Computed values

We ran LC-ωPBE-D3(BJ)/SMD//B3LYP-D4 with no outer waters on the aqueous conversion of [Cu(C5H7O2)2(H2O)2] (octahedral, doublet, ligand bound by 4 carbonyl O) to [Cu(C5H7O2)2] (square planar, doublet, ligand bound by 4 carbonyl O) (balanced by liquid water; ligand, in any protonation state: acetylacetonate) (remark: not checked against measurements) and found that its standard Gibbs energy change (ΔG°, 25 °C) is -14.7 kJ/mol. When the aqueous conversion of [WO2(C3H3O4)2(H2O)] (distorted octahedral, singlet, ligand bound by 3 carboxyl O, protonated at carboxyl O ×2) to [WO2(C3H3O4)(C3H4O4)(OH)] (octahedral, singlet, ligand bound by 3 carboxyl O, protonated at carboxyl O ×3) (balanced by liquid water; ligand, in any protonation state: malonate) is calculated with r²SCAN-D4/SMD//B3LYP-D4 with no outer waters (remark: not checked against measurements), the standard Gibbs energy change (ΔG°, 25 °C) is -11.5 kJ/mol. We ran LC-ωPBE-D3(BJ)/SMD//B3LYP-D4 with no outer waters on the aqueous conversion of [Sc(SO4)2(H2O)4]⁻ (pentagonal bipyramidal, singlet, ligand bound by 3 sulfuryl O) to [Sc(SO4)2(H2O)3]⁻ (pentagonal bipyramidal, singlet, ligand bound by 4 sulfuryl O) (balanced by liquid water; ligand, in any protonation state: sulfate) (remark: not checked against measurements) and found that its standard Gibbs energy change (ΔG°, 25 °C) is -11.9 kJ/mol. We ran LC-ωPBE-D3(BJ)/SMD//B3LYP-D4 with no outer waters on the aqueous conversion of [Sn(C5H7O2)(OH)(H2O)] (distorted seesaw, singlet, ligand bound by 2 carbonyl O) to [Sn(C5H7O2)(OH)] (trigonal pyramidal, singlet, ligand bound by 2 carbonyl O) (balanced by liquid water; ligand, in any protonation state: acetylacetonate) (remark: not checked against measurements) and found that its standard Gibbs energy change (ΔG°, 25 °C) is -13.1 kJ/mol. When the aqueous conversion of [Bi(C5H7O2)(OH)(H2O)2]⁺ (roughly square pyramidal, singlet, ligand bound by 2 carbonyl O) to [Bi(C5H7O2)(OH)(H2O)]⁺ (seesaw, singlet, ligand bound by 2 carbonyl O) (balanced by liquid water; ligand, in any protonation state: acetylacetonate) is calculated with LC-ωPBE-D3(BJ)/SMD//B3LYP-D4 with no outer waters (remark: not checked against measurements), the standard Gibbs energy change (ΔG°, 25 °C) is -3.8 kJ/mol. When the aqueous conversion of [Sc(H2PO4)2(H2O)4]⁺ (octahedral, singlet, ligand bound by 2 phosphoryl O, protonated at phosphoryl O ×4) to [Sc(H2PO4)2(H2O)5]⁺ (capped trigonal prismatic, singlet, ligand bound by 2 phosphoryl O, protonated at phosphoryl O ×4) (balanced by liquid water; ligand, in any protonation state: phosphate) is calculated with ωB97M-V/SMD//B3LYP-D4 with no outer waters (remark: not checked against measurements), the standard Gibbs energy change (ΔG°, 25 °C) is 7.3 kJ/mol. When the aqueous conversion of [Pt(C5H7O2)(OH)3(H2O)2] (octahedral, singlet, ligand bound by 1 C) to [Pt(C5H7O2)(OH)3(H2O)] (octahedral, singlet, ligand bound by 2 carbonyl O) (balanced by liquid water; ligand, in any protonation state: acetylacetonate) is calculated with ωB97M-V/SMD//B3LYP-D4 with no outer waters (remark: not checked against measurements), the standard Gibbs energy change (ΔG°, 25 °C) is -10.5 kJ/mol.